| Compound | Symmetry | System | Method | Mean Cl–neighbor distance (6 nearest neighbors) [Å] |
|---|---|---|---|---|
| In2BrCl | Pmmn, orthorhombic | 2 + 2 superlattice | DFT (PBEsol) | 3.153 |